Q: What does r2SCAN meta-GGA give for SrAu$_2$Al$_4$ (#62)?
A: The ρ × λ (worst axis) is 66.6 ×10⁻¹⁶ Ω m².

Q: What does r2SCAN meta-GGA give for NaMgRhH$_6$ (#216)?
A: The elastic stiffness C11 is 104 GPa, the elastic stiffness C12 is 29.1 GPa and the elastic stiffness C44 is 34.0 GPa.

Task: estimate the r²SCAN+rVV10 result for Ba$_3$AgBi$_6$Se$_{13}$ (#11).
Answer: average net Bader charge per Ag atom 0.46 e, average net Bader charge per Ba atom 1.46 e, average net Bader charge per Bi atom 1.13 e and average net Bader charge per Se atom -0.89 e

Task: estimate the r2SCAN meta-GGA result for BaLaNi$_2$As$_2$ (#164).
Answer: theoretical band gap E$_g$ 0.00 eV

Task: estimate the r2SCAN meta-GGA result for the 121Sb Mössbauer spectrum of Li4CrSbPo2O12 (P1).
Answer: Sb Mössbauer isomer shift with respect to InSb 7.71 mm/s, Sb quadrupole interaction eQV_zz 3.94 mm/s, electric field gradient (EFG) V$_{zz}$ at antimony nuclei -9.00 ×10²¹ V/m² and quadrupole asymmetry parameter for antimony 0.07

Q: What does r²SCAN+U give for CaNi$_2$RuO$_6$ (#146)?
A: The K/μ is 2.53, the longitudinal wave velocity is 6.57 km/s, the shear wave velocity is 3.35 km/s, the average acoustic velocity is 3.75 km/s, the T$_{Debye}$ is 504 K and the amorphous limit of the lattice thermal conductivity is 1.5 W/(m·K).

Q: What does r2SCAN meta-GGA give for EuZrAs$_2$ (#166)?
A: The E$_f$ is -1.47 eV per atom.

Task: estimate the r2SCAN meta-GGA result for B8 AlP.
Answer: volume-normalized absorption cross section of a small nanosphere in water (400–700 nm) 5.1 μm²/μm³ and volume-normalized absorption cross section of a small nanosphere in water (700–1350 nm) 1.1 μm²/μm³